formula	space group	system	theory	remark	surface energy [J/m2]	experiment
A-type Y2O3	P-3m1	(0001) surface, 17.4 Å film	PBEsol	-	0.9	Y2O3 (cubic, Ia-3): mean surface energy 1.66 J/m² (surface enthalpy)
BAl$_{2}$P$_{2}$As	Imm2	(100) surface, 9.2 Å thick film	PBE	doubtful: it includes the strain energy of another functional's geometry	0.9	-
Al$_{6}$NiRu	P$\bar{6}$m2	(11$\bar{2}$0) surface, 4.2 Å thick film	LDA	-	1.5	-
TiWGe2Si2	F222	(110) surface, 8.2 Å film	optB86b-vdW	doubtful: it includes the strain energy of another functional's geometry	2.1	-
MgPbO2	P4/nmm	(100) surface, 8.0 Å film	PBEsol	-	0.8	-
Fe2Co5	C2/m	(100) surface, 12.2 Å film	PBE	doubtful: it includes the strain energy of another functional's geometry	2.3	-
Sr$_{2}$PH	P3m1	(11$\bar{2}$0) surface, 6.6 Å thick film	PBE	doubtful: it includes the strain energy of another functional's geometry	0.6	-
c-boron monoarsenide	-	(110) surface, 8.4 Å thick film	LDA	doubtful: it includes the strain energy of another functional's geometry	1.8	-
beta-antimony dioxide	-	(001) surface, 11.7 Å thick film	PBEsol	doubtful: the cells may differ in a second way, such as a distortion that only some of them made, so their differences needn't come from the stated change	1.6	-
CdBe$_{3}$S$_{3}$Se	R3m	(11$\bar{2}$0) surface, 9.0 Å thick film	PBE	doubtful: it includes the strain energy of another functional's geometry	0.1	-
In2GaAl2P5	R3m	(11-20) surface, 6.0 Å film	LDA	doubtful: it includes the strain energy of another functional's geometry	0.9	-
HgCaF$_{4}$	Cmmm	(010) surface, 11.1 Å thick film	PBEsol	-	0.4	-
rock-salt scandium(III) nitride	-	(001) surface, 15.8 Å thick film	PBEsol	doubtful: it includes the strain energy of another functional's geometry	1.4	-
AuNa$_{2}$	I4/mcm	(100) surface, 7.4 Å thick film	PBE	-	0.4	-
orthorhombic perovskite cadmium metastannate	-	(001) surface, 8.2 Å thick film	PBE	doubtful: it includes the strain energy of another functional's geometry	0.9	-
MoWTa	Amm2	(010) surface, 9.0 Å thick film	r2SCAN	-	3.1	-
Pb3C2Ge	P3m1	(11-20) surface, 8.0 Å film	LDA	doubtful: it includes the strain energy of another functional's geometry	0.7	-
Ag3As	P63/mmc	(0001) surface, 9.6 Å film	PBE	-	0.6	-
AgReO4	I41/a	(001) surface, 11.3 Å film	SevenNet-0 (machine-learned potential)	-	0.2	-
PbSiGe$_{2}$	R3m	(11$\bar{2}$0) surface, 4.2 Å thick film	PET-OMAD-S (machine-learned potential)	-	0.7	-
ordered Hf$_{0.5}$Ti$_{0.5}$O$_{2}$	C2/m	(001) surface, 21.6 Å thick film	r2SCAN	doubtful: it includes the strain energy of another functional's geometry	1.6	-
ordered Hf$_{0.5}$Ti$_{0.5}$N	P4/mmm	(110) surface, 10.9 Å thick film	PBEsol	-	1.5	-
Hf2Ni2Al	P4/mbm	(100) surface, 10.5 Å film	PBE	-	2.2	-
L12 AuPd$_{3}$	-	(111) surface, 9.1 Å thick film	PBEsol	-	1.5	-